formula; system; method; remark; result
N vacancy with added H near the interface of Si3N4 on the polar faces of GaN; 1.5 Å into amorphous Si3N4 from interface 1 (Ga face, (0001), of GaN); r2SCAN meta-GGA; "one site in one model; the passivant doesn't stay bonded at the defect; the defect moves or rebonds away from this site; this method missed its lab check"; "N-H bond length (charge state 0) 1.028 Å; harmonic N-H stretch wavenumber (charge state 0) 3188 cm-1; anharmonic N-H stretch wavenumber (charge state 0) 2945 cm-1; harmonic N-D stretch wavenumber (charge state 0) 2330 cm-1; anharmonic N-D stretch wavenumber (charge state 0) 2201 cm-1"
C on Ga's site with added H near the interface of SiO2 on the polar faces of GaN; at a depth of 3.7 Å in GaN, measured from interface 1 between its Ga face (0001) and SiO2; r2SCAN meta-GGA; "one site in one model; the passivant doesn't stay bonded at the defect; this method missed its lab check"; "N-H bond length (charge state +2) 1.021 Å; harmonic N-H stretch wavenumber (charge state +2) 3423 cm-1; anharmonic N-H stretch wavenumber (charge state +2) 3266 cm-1; harmonic N-D stretch wavenumber (charge state +2) 2501 cm-1; anharmonic N-D stretch wavenumber (charge state +2) 2417 cm-1"
C on Si's site with added H near the interface of nitrided SiO2 on 4H-SiC(11-20); d = 2.3 Å into 4H-SiC from interface 1; r2SCAN meta-GGA; "one site in one model; the passivant doesn't stay bonded at the defect; this method missed its lab check"; "N-H bond length (charge state +1) 1.013 Å; harmonic N-H stretch wavenumber (charge state +1) 3539 cm-1; anharmonic N-H stretch wavenumber (charge state +1) 3394 cm-1; harmonic N-D stretch wavenumber (charge state +1) 2586 cm-1; anharmonic N-D stretch wavenumber (charge state +1) 2508 cm-1"
N on O's site with added H near the interface of amorphous SiO2 on β-Ga2O3(-201); 3.1 Å into the β-Ga2O3 from interface 1; r2SCAN meta-GGA; "one site in one model; this method missed its lab check"; "N-H bond length (charge state 0) 1.014 Å; harmonic N-H stretch wavenumber (charge state 0) 3515 cm-1; anharmonic N-H stretch wavenumber (charge state 0) 3373 cm-1; harmonic N-D stretch wavenumber (charge state 0) 2569 cm-1; anharmonic N-D stretch wavenumber (charge state 0) 2492 cm-1"